Within MACE-MPA-0 (machine-learned potential), RbNaMgO2 in C2/c ((001)-plane biaxial strain: +3%, cell clamped out of plane) is found to have an E_strain of 9.309 meV per atom and an avg. in-plane stress (+ = tension) of 2.702 GPa.
CaIrGa3 in I4mm was studied in LDA, where its N(E) within ~0.2 eV of E_F equals 0.464 states/eV per atom.
Within HSE06, MgScPtAu in F-43m is found to have a bulk modulus B of 116 GPa.
LaInO3 in P63/mmc was studied in PBEsol (remark: without LO-TO splitting), where its highest phonon wavenumber at q = 0 (without LO–TO splitting) equals 619 cm⁻¹.